With r²SCAN, we obtain for Ga₂AlP₃ in #156 a shear modulus of 56 GPa and a Young's modulus (Y) of 138 GPa.
With the Boltzmann equation for a metal (r2SCAN, scaled by Ziman's formula, with PBEsol's spin-orbit correction), we obtain for hafnium(III) nitride in #194 (spin-orbit: if heavy) a phonon-limited resistivity at 77 K from the Ziman formula (r2SCAN, including any spin-orbit correction) of 3.60 micro-ohm cm.
With r²SCAN, we obtain for TaPdPt₂ in #139 a formation energy from the elements of -0.72 eV/atom.
When GaSe (phase not stated) is measured, the size of the birefringence is 0.35 (at 1000 nm, approximate value) and the refractive index is 2.75 (single crystal, at 1547 nm). With r2SCAN with independent particles and HSE06's gap, at long wavelengths, we obtain for beta-gallium monoselenide a Δn(ω→0) in the IPA of 0.001 and a long-wavelength refractive index (IPA) of 2.73.
Calculations on Li6SrBi2Te in R3m (temperature: 600, bands: hse06, carriers: electrons, doping: 19) with AMSET without the carriers' screening of phonons (r2SCAN's bands fitted to HSE06's, with spin-orbit coupling) yield a thermoelectric power from AMSET for 10¹⁹ electrons/cm³ at 600 K of -449 uV/K, an AMSET power factor at 600 K and optimal electron doping of 18.2 μW/(cm K²), an n-type PF_max at 600 K (AMSET, best axis) of 26.2 μW/(cm K²), a best-to-worst-axis S²σ ratio at 600 K from AMSET, at the electron concentration that maximizes the best-axis S²σ of 12.3 and a maximum figure of merit zT under electron doping at 600 K using an assumed lattice thermal conductivity of 0.69.
With r2SCAN with independent particles and HSE06's gap, at long wavelengths, we obtain for B₃N₂ in #220 a Δn(ω→0) in the IPA of 0.000 and a long-wavelength refractive index (IPA) of 2.16.
Measurements on Zr3Si2 (P4/mbm) find a density of 5.86 g/cm³ (D5_a tetragonal). Calculations on Zr3Si2 in P4/mbm with GGA-PBEsol yield a volumetric mass density of 6.02 g/cm^3, an energy above the convex hull of competing phases of -32 meV per atom and a DOS at EF of 0.81 per eV per atom.
Calculations on YAl3(BO3)3(OH)3 in R3 (start: r²SCAN) with G₀W₀@r2SCAN yield a smallest vertical quasi-particle gap at the G₀W₀ level with an r²SCAN reference of 9.34 eV and a ΔEg (direct minus fundamental, G0W0 from r²SCAN) of 0.02 eV.
With r2SCANh, we obtain for ZnMo3Te2Se2 in P1 a net magnetization of 0.00 Bohr magnetons per atom.
Calculations on Ti3NbN4 in I4/mmm (spin-orbit: if heavy) with r²SCAN yield an α²F-weighted log-average phonon energy from r2SCAN, including any correction for SOC of 25.6 meV, an intrinsic London penetration depth from r²SCAN, with any correction for spin-orbit coupling of 36 nm, a clean-limit coherence length (r2SCAN, with any SOC correction) of 19 nm, a relative width of the superconducting gap distribution on the Fermi surface in r2SCAN, with any spin-orbit coupling correction of 36 % and a λ⟨ω²⟩ (r2SCAN, with any SOC correction) of 1319 meV².
With r²SCAN, we obtain for Ca₄CoHf₅Ti₅TaO₂₈ in #1 a high-frequency dielectric constant ε∞ (r2SCAN) of 4.96.
With r²SCAN, we obtain for MgTiON in P4/mmm a shear modulus of 162 GPa and a Young's modulus (Y) of 389 GPa.
With r2SCAN+rVV10, we obtain for InAl4N5 in Cmc21 a shear modulus of 112 GPa and a Young's modulus (Y) of 283 GPa.
Calculations on TaZn₃ in #221 with revTPSS yield a volumetric mass density of 10.88 g/cm^3 and a DOS at EF of 0.30 per eV per atom.
Calculations on the (01-15) surface plane of Ti₅CS₄ in #166 with r²SCAN yield a surface energy per unit area of 1.68 J m⁻².
Calculations on Cd2AsP in P21/c with r2SCAN+rVV10 yield an energy above the convex hull of competing phases of 26 meV per atom.
Calculations on Ca₂Zn₁₇ in #166 with r²SCAN yield a width of the photon-energy interval showing hyperbolic behaviour of 0.00 eV, a chroma C* of 3, a CIELAB L* of 86, a CIELAB red–green component of -2, a colour coordinate b* of -2 and a smallest principal value of ħω_p of 4.89 eV.
With r2SCAN+rVV10, we obtain for the (100) surface of Au3TaTe4 in P-43m an ionization potential (IP) of 4.53 eV.
With the Boltzmann equation for a metal (r2SCAN, scaled by Ziman's formula, with PBEsol's spin-orbit correction), we obtain for Pt₄Te₃Se in #160 (spin-orbit: if heavy) a phonon-limited resistivity at 77 K from the Ziman formula (r2SCAN, including any spin-orbit correction) of 3.78 micro-ohm cm.
With r²SCAN, we obtain for LiAlW₄Si₇N₁₆ in #166 a shear modulus of 83 GPa and a Young's modulus (Y) of 202 GPa.
Calculations on PdAl₃O₆H₂ in #164 with r²SCAN (remark: the magnetic order is undecided) yield a largest local moment of 0.09 μB, a saturation magnetization of 0.01 T, an absolute spin polarisation at the Fermi level of 7 % and an E(lowest non-FM order) − E(FM) of 0.0 meV per magnetic atom.
With r²SCAN, we obtain for Ba2BiAlTe3Se2 in Pnma a net magnetization of 0.00 Bohr magnetons per atom.
With r²SCAN, we obtain for AlOF in Cmcm a bulk modulus K of 122 GPa.
Calculations on Ca₂Se₇O₁₆ in #1 (temperature: 300) with r²SCAN yield a lattice thermal conductivity along the c axis at room temperature (BTE, r2SCAN) of 0.67 W/(m·K).